Computed values

Within r2SCAN+rVV10, (001)-oriented polar orthorhombic Hf0.5Zr0.5O2 (space group Pca2_1) between short-circuited (110)-oriented molybdenum electrodes (8 cation planes thick, ordered alloy, bcc Mo strained to fit the film, abrupt single-domain model, polarization counted from cubic fluorite, with 1/2 O removed and 1/2 N added for each outermost cation at its top interface, polarized away from the top interface, planes counted from the interface that the polarization points away from) (remark: not checked against measurements) is found to have an out-of-plane polar cation-anion offset in cation plane 2 of 0.28 Å, an out-of-plane polar cation-anion offset in cation plane 3 of 0.29 Å, an out-of-plane polar cation-anion offset in cation plane 4 of 0.29 Å, an out-of-plane polar cation-anion offset in cation plane 5 of 0.29 Å, an out-of-plane polar cation-anion offset in cation plane 6 of 0.30 Å and an out-of-plane polar cation-anion offset in cation plane 7 of 0.29 Å.
a shorted capacitor of polar (Pca21) Hf0.5Zr0.5O2 (001) between Ti-ended TiN(111) electrodes (8 cation planes thick, ordered alloy, rock-salt TiN strained to fit the film, abrupt single-domain model, polarization counted from cubic fluorite, with 1/2 O added for each outermost cation at its top interface, polarized toward the top interface, planes counted from the interface that the polarization points away from) was studied in r2SCAN+rVV10 (remark: not checked against measurements), where its out-of-plane polar cation-anion offset in cation plane 2 equals 0.26 Å, its out-of-plane polar cation-anion offset in cation plane 3 equals 0.27 Å, its out-of-plane polar cation-anion offset in cation plane 4 equals 0.27 Å, its out-of-plane polar cation-anion offset in cation plane 5 equals 0.27 Å, its out-of-plane polar cation-anion offset in cation plane 6 equals 0.27 Å and its out-of-plane polar cation-anion offset in cation plane 7 equals 0.26 Å.